Simulation summary

layer of CH3C adsorbed on the silicon-terminated (10-11) face of hexagonal-phase MoSi2, 1.07 nm² cell; optB88-vdW//rev-vdW-DF2 (remark: not checked against measurements; the surface itself rearranges); average formation energy per adsorbate at a coverage of 7.5 nm⁻², relative to gas-phase CH4 and H2: 1.84 eV; average formation energy per adsorbate at a coverage of 8.4 nm⁻², relative to gas-phase CH4 and H2: 1.90 eV; average formation energy per adsorbate at a coverage of 9.4 nm⁻², relative to gas-phase CH4 and H2: 2.12 eV; average formation energy per adsorbate at a coverage of 10.3 nm⁻², relative to gas-phase CH4 and H2: 2.32 eV
amorphous InZnO_x (In/Zn = 5/1), Zn atom (neighbours O at 1.96, 2.02 and 2.08 Å; H at 1.68 Å; nearest metal Zn at 2.79 Å; 1.68 Å from the defect) at an O vacancy holding one H (charge +1; as H on metal; the missing O was bonded to 4 In and 1 Zn; nearest metals Zn at 1.9 Å, In at 2.4 Å, In at 2.6 Å, In at 2.8 Å and In at 2.8 Å); r²SCAN (remark: such values missed their lab check; a learned potential made the glass); ⁶⁷Zn NMR quadrupolar coupling parameter C_Q: 20.6 MHz; asymmetry η_Q of the quadrupole coupling tensor: 0.51
Ca-Hf co-doped wurtzite AlN with 8.33% Ca and 8.33% Hf on the cation sites, (0001) film at -1% biaxial strain, one quasi-random Al40Ca4Hf4N48 cell, single domain; LDA (remark: not checked against measurements); elastic constant C11: 335 GPa; elastic constant C12: 153 GPa; elastic constant C13: 126 GPa; elastic constant C33: 302 GPa; elastic constant C44: 91 GPa
dissociative electron capture by gaseous SiFBrI2 to give SiFBrI + I⁻; ωB97M-V//ωB97X-D3(BJ) (remark: not checked against measurements); reaction threshold energy from thermochemistry at 0 K: 0.10 eV
clean (0001) surface of ruthenium, bis(cyclopentadienyl)ruthenium adsorbed, 1.01 nm² cell; optB88-vdW//r2SCAN+rVV10 (remark: not checked against measurements; crowded by its periodic images; the adsorbed molecule has a nearly broken bond); adsorption energy of the intact molecule, negative when bound: -2.21 eV
zinc-blende GaAs [F-43m], K on Ga's site, with the pure elements as reservoirs; r2SCAN with HSE06 band edges (remark: not converged with the cell's size; not checked against measurements); ΔH_f (E_F = E_VBM + E_g/2): 3.25 eV; most stable charge state with the Fermi level at midgap: -1 e
aqueous conversion of [Ga(C2H4NO2)(OH)(H2O)3]⁺ (octahedral, singlet, ligand bound by 1 amine N and 1 carboxyl O) to [Ga(C2H4NO2)(OH)(H2O)2]⁺ (trigonal bipyramidal, singlet, ligand bound by 1 amine N and 1 carboxyl O), balanced by liquid water; ligand, in any protonation state: glycinate; PBE0-D3(BJ)/SMD//B3LYP-D4 with no outer waters (remark: not checked against measurements); standard Gibbs energy change (ΔG°, 25 °C): 11.6 kJ mol⁻¹
tetragonal TaAl3(110) surface [#139], outer planes as cut: AlTa/Al2/AlTa/Al2 at depths of 0.0/1.4/2.7/4.1 Å, axes: 3.8 × 3.8 × 8.6 Å; r2SCAN+rVV10//rev-vdW-DF2 (remark: not checked against measurements); surface formation energy (at mid-range chemical potentials): 3.07 J/m²
amorphous SiO2 surface bearing 4.1 OH groups per nm², reaction O-H* + MoCl5 → O-MoCl4* + HCl at a full inhibitor layer of 1,2,4-triazole (bound by triazole + OH* → C2H2N3* + H2O; 3.4 per nm²), 1.45 nm² cell, gas at 10 Pa; transition-state theory on rev-vdW-DF2//r2SCAN+rVV10 (remark: not checked against measurements; one patch of a glass that a learned potential made; the slab has a lower form; with estimated vibrations); log10 of the net rate per site in s⁻¹ at 250 °C, for this reaction in the absence of competing ones: -21.3; log10 of the net rate per site in s⁻¹ at 400 °C, for this reaction in the absence of competing ones: -16.7; log10 of the net rate per site in s⁻¹ at 550 °C, for this reaction in the absence of competing ones: -13.7
Ir [Fm-3m], under a constant hydrostatic pressure of 4 GPa, in tension along [100], other stresses relaxed, stress and strain counted from the hydrostatic state; r²SCAN; true stress at 1% elongation: 5.05 GPa; true stress at 2.5% elongation: 12.4 GPa; true stress at 5% elongation: 23.6 GPa; true stress at 7.5% elongation: 33.2 GPa; true stress at 10% elongation: 40.9 GPa
dangling bond of Si3≡C• type near the SiO2 interface with both polar faces of 4H-SiC (model 4), 0.9 Å into the 4H-SiC from interface 2, the C face, (000-1), of 4H-SiC against SiO2; HSE06 (remark: one site in one model; one charge is only metastable; this method failed its lab check); optical transition level for charge +1 → 0 above E_V of 4H-SiC: 0.07 eV; reorganisation energy released in charge state 0 after vertical charge transition from +1: 0.41 eV; ΔQ (+1/0): 1.0 amu^½ Å
tetragonal Ti2CN [#141], migration of the Ag_Ti–V_Ti pair, an ordered alloy; optB86b-vdW on r2SCAN geometries (remark: not checked against measurements; the host rearranges differently round the pair and the lone vacancy); solute–vacancy binding energy (positive = attractive): 1.20 eV